Computed values

When AuGa2Sc4Zn (#166) is calculated with r2SCAN, the ε_2 at 0.5 eV excluding the intraband (Drude) term is 51, the ε_2 at 0.75 eV excluding the intraband (Drude) term is 24, the ε_2 at 1 eV excluding the intraband (Drude) term is 24, the ε_2 at 1.25 eV excluding the intraband (Drude) term is 21, the ε_2 at 1.5 eV excluding the intraband (Drude) term is 22 and the ε_2 at 2 eV excluding the intraband (Drude) term is 18.
We ran r2SCAN on CaMg3Pt (#11) and found that its ħω_p is 4.72 eV, its root-mean-square Fermi velocity is 6.59 ×10⁵ m/s, its electrical resistivity times electron MFP is 15.6 ×10⁻¹⁶ Ω m², its ω_p,min is 4.12 eV, its highest plasma frequency ω_p in any direction is 5.71 eV and its ρ × λ (best axis) is 11.4 ×10⁻¹⁶ Ω m².
When NpO6Pb2Tl2 (#12) is calculated with r2SCAN+U, the ⟨V_Bader⟩(Tl) is 29.8 Å3, the ⟨V_Bader⟩(Pb) is 23.6 Å3, the ⟨V_Bader⟩(Np) is 14.2 Å3 and the ⟨V_Bader⟩(O) is 15.3 Å3.
We ran r2SCAN+rVV10 on GaI4K2Rb (#10) and found that its mean net atomic charge of Rb from Bader analysis is 0.81 e, its mean net atomic charge of K from Bader analysis is 0.83 e, its mean net atomic charge of Ga from Bader analysis is 0.59 e and its mean net atomic charge of I from Bader analysis is -0.76 e.